Formula, Symmetry, Theory, Bulk modulus [GPa]
CaMnGe2O6, No. 15, r2SCAN+U+rVV10, 105
Ti2Zn3, No. 83, r2SCAN, 109
Mo2O5, No. 82, r2SCAN+U, 144
Mo2O3, R-3c, r2SCAN, 294